DFT results

- amorphous In-Ga-Zn-O (In:Ga:Zn = 4:1:1), Ga atom (neighbours O at 1.81, 1.81, 1.87 and 1.88 Å; nearest metal Ga at 3.11 Å), sample 2, generated by quenching, no defect introduced: r²SCAN (remark: not checked against measurements; a learned potential made the glass) initial-state Ga 1s binding-energy shift (relative to its element's mean in the defect-free film) -0.17 eV
- amorphous InGaZnO4 (cooled at 270 K/ps), Ga atom (bonded to 5 O; 2.90 Å from the defect) at interstitial H (charge -1; as a hydroxyl; nearest metals Ga at 2.3 Å, Ga at 2.6 Å, In at 2.9 Å, Ga at 2.9 Å and Zn at 3.0 Å): r²SCAN (remark: not checked against measurements; a learned potential made the glass; metals trap two of the electrons, and in HSE06 such forms are almost never as stable as charge +1; includes a lasting rearrangement of the glass; without the cell's charged background, about 0.2 eV higher per unit of positive charge; with the core hole its sign may differ) initial-state Ga 1s binding-energy shift (relative to its element's mean in the defect-free film) -0.01 eV, initial-state Ga 1s binding-energy shift (relative to the same atom without the defect) -0.08 eV
- amorphous In-Ga-Zn oxide (In:Ga:Zn = 1:4:1), Ga atom (bonded to 5 O; 2.44 Å from the defect) at interstitial H (charge -1; as a hydroxyl; nearest metals Ga at 2.4 Å, Ga at 2.4 Å, Ga at 2.5 Å, In at 2.7 Å and In at 2.9 Å): r²SCAN (remark: not checked against measurements; a learned potential made the glass; metals trap two of the electrons, and in HSE06 such forms are almost never as stable as charge +1; includes a lasting rearrangement of the glass; without the cell's charged background, about 0.2 eV higher per unit of positive charge; with the core hole its sign may differ) initial-state Ga 1s binding-energy shift (relative to its element's mean in the defect-free film) 0.01 eV, initial-state Ga 1s binding-energy shift (relative to the same atom without the defect) -0.22 eV
- am-Ga$_{2}$O$_{3}$, Ga atom (neighbours O at 1.87, 1.88 and 1.97 Å; H at 1.57 Å; nearest metal Ga at 3.07 Å; 1.57 Å from the defect) at interstitial H (charge -1; as H on metal; nearest metals Ga at 1.6 Å, Ga at 2.2 Å, Ga at 2.5 Å, Ga at 2.6 Å and Ga at 3.2 Å): r²SCAN (remark: not checked against measurements; a learned potential made the glass; usually not the lowest form at this charge; includes a lasting rearrangement of the glass; without the cell's charged background, about 0.2 eV higher per unit of positive charge; with the core hole its sign may differ) initial-state Ga 1s binding-energy shift (relative to its element's mean in the defect-free film) 0.26 eV, initial-state Ga 1s binding-energy shift (relative to the same atom without the defect) 0.01 eV